Calculated properties

Within DFT (LDA), Ag₃BiS₂Se₂ (P1) is found to have a calculated band gap of 0.00 eV. Within mBJ, Cs₅AuAsP (R3m) is found to have a mean electron mass of 0.49 electron masses. Within DFT-HSE06, Fe₂Co (I4/mmm) is found to have a net moment of 2.57 μB per atom. The (001) surface of Sc₂TiO₅ (Cmcm) (15.0-Å-thick slab) was studied in DFT-r2SCAN, where its ionization potential equals 7.58 eV. The point defect Vac_Zr⁰ in ZrCrB (P4/nmm) (24-atom simulation cell) was studied in DFT (LDA) (remark: doubtful), where its net spin moment of the cell equals 0.000 μB. Within r²SCAN+SOC, the (010) surface of SrLaIr₂Ge₄ (Amm2) (11.0-Å-thick slab) (remark: doubtful: it includes the strain energy of another functional's geometry) is found to have a surface energy of 1.20 J/m². ZrTiVSe6 (Cm) was studied in r²SCAN+D3(BJ), where its energy of formation equals -1.19 eV per atom. Within PBEsol+DMFT, the point defect Cu_Pd in HfCoPdIn (F4̄3m) (substituted fraction x = 1/8) is found to have a largest lasting moment of a d shell in the paramagnet of 0.844 μB and a largest instantaneous moment of a d shell of 1.557 μB. Within PET-OMAD-S (machine-learned potential), the (010) surface of Y6AsSe5 (C2/m) (18.1 Å film) is found to have a surface energy of 0.87 J/m². Within DFT-PBEsol, the point defect Ti_Sn in rock-salt SnSe (substituted fraction x = 1/16) (remark: doubtful) is found to have a net spin moment of the cell of 0.316 μB and a largest spin moment on one atom of 0.370 μB. The (010) surface of Zr2IrPtSi2 (Pmn21) (13.1 Å film) was studied in DFT-PBEsol, where its work function equals 4.85 eV. Within r²SCAN+SOC, the point defect Ba_Sr in SrCuZn₃ (C2/c) (substituted fraction x = 1/6) is found to have a density of states within about 0.4 eV of the Fermi level of 0.501 states/eV per atom. ordered AlP₀.₅As₀.₅ (P2₁/m) was studied in DFT-r2SCAN, where its hole mass (harmonic mean over directions) equals 0.208 m_e. Within DFT-r2SCAN, the (100) surface of wurtzite-derived Mg2SbN3 (Cmc21) (15.4 Å film) is found to have a calculated band gap of 1.99 eV. Within DFT-HSE06, the (101̄0) surface of BaRh₂Sb (R3̄m) (3.9-Å-thick slab) (remark: doubtful: the average over energy may be far from the value at the Fermi level itself, and can even change the other way) is found to have a density of states within about 0.2 eV of the Fermi level of 0.247 states/eV per atom. Y₂Sc₂CSb₂ (I4/mmm) was studied in DFT-PBEsol, where its elastic constant C33 equals 176.6 GPa, its elastic constant C44 equals 27.41 GPa, its Poisson's ratio (Hill average) equals 0.265, its longitudinal speed of sound in a polycrystal equals 5.154 km/s, its transverse speed of sound in a polycrystal equals 2.915 km/s and its elastic Debye temperature equals 345.3 K.